First-principles data

[r2SCAN] V_O near the interface of m-ZrO₂ (001) over amorphous SiO₂, 0.6 Å into the amorphous SiO2 from interface 2, at a site bonded to 1 Si + 1 Zr (remark: one site in one model; shallow levels aren't counted): stable charge with the Fermi level at the VBM of monoclinic ZrO2 = 2 e, stable charge with the Fermi level at the CBM of monoclinic ZrO2 = -1 e